DFT results

r2SCAN meta-GGA run on monoclinic ZrO2 (space group P21/c), C on O's site next to Ti on Zr's site, charge +2, on the O site with 3 Zr at 2.05 to 2.16 Å, atom: O with 1 C at 1.49 Å, 2 Zr at 2.21 to 2.22 Å and 1 Ti at 2.34 Å, 1.5 Å from the defect finished: ground-state Bader charge of O = -1.22 e, defect-induced change in the Bader charge on oxygen = 0.08 e
r2SCAN meta-GGA run on hexagonal La2O3 (space group P-3m1), Si on La's site next to Y on La's site, charge +1 (remark: such values missed their lab check) finished: initial-state O 1s core-level binding energy shift relative to the pristine crystal for an atom 4.9 Å from the defect center = 0.00 eV, initial-state O 1s core-level binding energy shift relative to the pristine crystal for an atom 5.3 Å from the defect center = -0.29 eV
r2SCAN ΔSCF on r2SCAN+rVV10 geometries run on AlN(0001) with 75% F coverage relative to the top-layer Al sites, C atom (bonded to 3 H and C; C-C 1.47 Å) of intact adsorbed acetylacetone (enol), 1.00 nm⁻² coverage (remark: not checked against measurements; the slab has an unscreened polarization field; a bond of the surface opens) finished: C 1s chemical shift ΔE_b against C with 3 H and one C as neighbours (the heavy one at 1.50 Å) in acetylacetone vapour = -0.28 eV, initial-state part of the C 1s shift (relative to C bonded to 3 H and C in gaseous Hacac, 1.50 Å from its heavy neighbour) = 0.74 eV, final-state (screening) part of the C 1s shift (relative to C bonded to 3 H and C in gaseous Hacac, 1.50 Å from its heavy neighbour) = -1.02 eV
harmonic transition-state theory on RPBE//rev-vdW-DF2 run on decomposition of N2H4* into NH2NH* and H* over Ru(0001) with MeCp preadsorbed at 1.9 × 10¹⁴ cm⁻², 1.59 nm² surface supercell finished: 200 °C forward rate constant, log10(k/s⁻¹) = 5.3, 300 °C forward rate constant, log10(k/s⁻¹) = 6.6, 400 °C forward rate constant, log10(k/s⁻¹) = 7.5, log10(k_rev/s⁻¹) at 300 °C, per site at unit coverages = 2.4
HSE06 hybrid DFT run on C_i near SiO2 on polar-face 4H-SiC (model 3), distance 0.6 Å into a-SiO2 from interface 2 with C-face 4H-SiC (000-1), bonding: 1 C + 1 O (q = +2), 1 C + 1 H + 1 O + 1 Si (q = -2) (remark: one site in one model; one charge is only metastable; includes a wider rearrangement of the stack; the defect moves or rebonds away from this site; this method missed its lab check) finished: 0/-2 CTL referenced to the VBM of amorphous SiO2 = 5.89 eV, E_C − E_t (0/-2, a-SiO2) = 1.58 eV
r2SCAN meta-GGA run on rutile TiO2 (space group P42/mnm), Tc on Ti's site, charge +3, atom: Ti with 6 O at 1.83 to 2.14 Å, 3.6 Å from the defect finished: ground-state Bader charge of Ti = 2.33 e, defect-induced change in the Bader charge on titanium = -0.01 e
RPBE on rescaled rev-vdW-DF2 geometries run on Nb in place of one Ir atom in the top plane of the stepped Ir(211) surface (remark: the same calculation in rev-vdW-DF2 missed its lab check on pure metals) finished: substitutional formation energy E_form (Nb supplied by solid niobium, Ir removed to solid iridium) = -1.61 eV, segregation energy E_seg with respect to the same type of site at a depth of 4.6 Å (negative if this site is favoured) = 0.19 eV
HSE06 ΔSCF on r2SCAN geometries run on amorphous Ga-Zn oxide (Ga:Zn = 5:1), Ga atom (neighbours O at 1.85, 1.87, 1.92, 1.96 and 2.07 Å; nearest metal Ga at 2.89 Å), defect-free, quenched sample 6 (remark: not checked against measurements; a learned potential made the glass) finished: Ga 2p core-level binding energy shift relative to the Ga average in the defect-free film = -0.36 eV
HSE06 on r2SCAN geometries run on amorphous In-Zn-O with In:Zn = 2:1, O atom (bonded to 2 In and 2 Zn; 3.16 Å from the defect) at interstitial H (charge -1; as H on metal; nearest metals Zn at 1.7 Å, In at 1.9 Å, In at 2.7 Å, In at 3.1 Å and In at 3.2 Å) (remark: such values missed their lab check; a learned potential made the glass; usually not the lowest form at this charge; the sign means little, as η is near 1) finished: ¹⁷O C_Q = 2.22 MHz
rev-vdW-DF2 run on Ir in place of one Ti atom 0.2 Å below the TiN(100) surface (remark: this method missed its lab check on pure metals) finished: substitutional formation energy E_form (Ir supplied by solid iridium, Ti removed to solid titanium) = 5.51 eV, segregation energy E_seg with respect to the same type of site at a depth of 4.2 Å (negative if this site is favoured) = -1.41 eV
r2SCAN meta-GGA run on ZrN (space group Fm-3m), in tension along [221], other stresses relaxed (remark: not checked against measurements) finished: ε_eng at peak tensile stress = 30 %
r2SCAN meta-GGA run on a-InGaZnO (In:Ga:Zn = 2:1:3), O atom (bonded to 2 In and 1 Zn; 3.78 Å from the defect) at interstitial H (charge -1; as a hydroxyl; nearest metals Zn at 2.5 Å, Zn at 2.5 Å, In at 2.7 Å, Ga at 2.7 Å and Zn at 3.2 Å) (remark: not checked against measurements; a learned potential made the glass; it may ionize in a larger cell; metals trap two of the electrons, and in HSE06 such forms are almost never as stable as charge +1; without the cell's charged background, about 0.2 eV higher per unit of positive charge; with the core hole its sign may differ) finished: initial-state O 1s core-level binding energy shift relative to the O average in the defect-free film = -0.70 eV, O 1s binding energy shift without final-state effects, relative to the same atom in the absence of the defect = -0.18 eV
r2SCAN meta-GGA run on NbAs (001) surface (space group I4_1md), NbAs-type structure, 17.6 Å slab, relaxed in the 1×1 cell, cut between atomic planes 1.97 Å apart, with Nb outermost on one side and As on the other, on the side cut with Nb outermost, for the outermost As atom (remark: r2SCAN probably overstates the clean faces' magnetism; the clean faces are a reconstruction, which may need heat to form) finished: outward relaxation relative to the bulk-terminated position = 0.79 Å, lateral displacement relative to the bulk-terminated position = 1.73 Å, Bader charge = -0.98 e, minimum As-Nb distance = 2.642 Å
r2SCAN meta-GGA run on alpha-quartz SiO2 (space group P3_221), nitrogen-on-oxygen substitution adjacent to a carbon-on-oxygen substitution, charge-state-specific ground-state geometry (remark: the supercell may bias an open shell's anisotropy; depends on the cell's size; not checked against measurements) finished: lowest eigenvalue of the elastic dipole tensor in charge state 0 (positive for lattice expansion) = -10.7 eV, intermediate eigenvalue of the elastic dipole tensor in charge state 0 (positive for lattice expansion) = -2.2 eV, maximum eigenvalue of the elastic dipole tensor P_ij for q = 0 (positive = expansive) = 4.0 eV
DD-r2SCAN run on cassiterite (SnO2), iron-on-tin substitution, total magnetization (μB): 3 for q = +1, 4 for q = 0 finished: donor level (+/0) above E_v = 0.83 eV, donor ionization energy (+/0) = 3.15 eV
ωB97X-D3(BJ) run on gas-phase insertion TS for NiCl2 + SiF2 → Ni(SiClF2)Cl, on the singlet potential energy surface (remark: spin-contaminated) finished: absolute value of the imaginary frequency = 268 cm-1, length of the extra nickel-fluorine bond connecting the two reaction partners = 2.10 Å, Mayer bond order of the extra nickel–fluorine bond connecting the two reactant fragments = 0.25, total Hirshfeld charge of the reactant 1 fragment = 0.01 e, magnitude of the net spin population on the first reactant's atoms = 0.13
r2SCAN with HSE06 band edges run on hawleyite (CdS), strontium-on-cadmium substitution, growth conditions chosen to minimise the dopant's formation energy, chemical potentials of -4.89 eV (Sr) and -1.61 eV (Cd) referenced to the elements (remark: not checked against measurements) finished: formation energy E_f of the defect with charge +2 for a Fermi level at the top of the valence band = 1.16 eV, formation energy E_f of the defect with charge 0 for a Fermi level at the top of the valence band = 1.01 eV, defect formation enthalpy with the Fermi energy at midgap = 1.01 eV
r2SCAN meta-GGA run on N substitution for O at the (011) twin boundary in m-HfO2, solute on the O sublattice 1.9 Å from the boundary plane, charge state -1, coverage one atom per 1.13 nm² (remark: not checked against measurements; no finite-size charge correction; the two grains differ in potential) finished: segregation energy relative to a substitutional site in bulk HfO2 (negative = favorable segregation) = -0.33 eV
r2SCAN on HSE06 geometries run on MgO (space group Fm-3m), titanium-on-magnesium substitution adjacent to an aluminum-on-magnesium substitution, charge 0, spin 3/2, about C2v symmetry, nucleus: Ti with 6 O at 2.23 to 2.24 Å, part of the defect and with the most spin finished: net spin within the atom's Voronoi cell = 2.152 electrons
HSE06 hybrid DFT run on zinc-blende ZnS, scandium-on-zinc substitution (remark: this method missed its lab check on levels) finished: PL band width W(300 K) for hole capture by the 0 state = 0.33 eV
HSE06 hybrid DFT run on cubic Y2O3 (space group Ia-3), yttrium vacancy adjacent to a hafnium-on-yttrium substitution, charge -1, spin 1/2, on the Y site with 6 O at a mean 2.28 Å and the Y site with 6 O at a mean 2.28 Å, about C1 symmetry, nucleus: O with 3 Y at 2.28 to 2.40 Å, with the most spin (remark: this charge is never the stable one) finished: ¹⁷O A_iso = -40.5 MHz, ¹⁷O dipolar hyperfine coupling T (A∥ = a_iso + 2T) = -126 MHz, ¹⁷O C_Q = -16.0 MHz, EFG asymmetry parameter η = 0.03, net spin within the atom's Voronoi cell = 0.887 electrons, s contribution to the site's PAW-sphere spin magnetisation = 0.012 electrons
LAK on r2SCAN geometries run on amorphous In2O3, O atom (bonded to 3 In; 3.63 Å from the defect) at interstitial H (charge +1; as a hydroxyl; nearest metals In at 2.6 Å, In at 2.7 Å, In at 2.8 Å, In at 2.9 Å and In at 2.9 Å) (remark: such values missed their lab check; a learned potential made the glass) finished: ¹⁷O C_Q = 5.51 MHz
LAK on r2SCAN geometries run on glassy Ga2O3, O atom (bonded to 3 Ga; 2.57 Å from the defect) at an O vacancy holding two H (charge 0; as two H on metals; the missing O was bonded to 3 Ga; nearest metals Ga at 1.8 Å, Ga at 1.9 Å, Ga at 2.0 Å, Ga at 2.8 Å and Ga at 3.2 Å) (remark: such values missed their lab check; a learned potential made the glass) finished: ¹⁷O C_Q = 3.07 MHz
PBEsol ΔSCF on HSE06 geometries run on model structure 2 for Si3N4 capped with SiO2, N atom (bonded to 4 Si at 1.80 to 2.03 Å; 2.0 Å from the defect's centre; 5.5 Å into the amorphous Si3N4 from the other interface) at a Si dangling bond (backed by three N) (charge +1; 6.4 Å into the amorphous Si3N4 from the interface) in a stack (remark: atoms' shifts narrowly missed their lab check; one small model of the interface) finished: N 1s CLS vs. the same atom with the defect absent = 1.55 eV, N 1s core-level shift in the initial-state approximation, with respect to the same atom in the absence of the defect = 1.75 eV, final-state contribution to the N 1s core-level shift relative to the same atom without the defect = -0.20 eV